PBE+D3(BJ) run on orthorhombic MoSeTe (space group Pnma, #62), 2D sheet, 3L finished: mean distance to the nearest neighbour = 2.626 Å, height between the outermost atoms = 17.19 Å, mean spacing of the layers = 6.517 Å
DFT (PBEsol) run on monoclinic ordered Zr0.5Ti0.5O2 (space group P2/c, #13), (001) surface plane, d_slab = 10.2 Å finished: mean distance to the nearest neighbour = 1.928 Å, distance between the film's outermost nuclei = 8.616 Å, shortest distance between two atoms = 1.796 Å